Computed values

We ran a fit to the RPA's screening (on r2SCAN's bands) on rhombohedral ZnAl₄As₄Se (space group #160) and found that its reciprocal screening length is 1.18 Å⁻¹.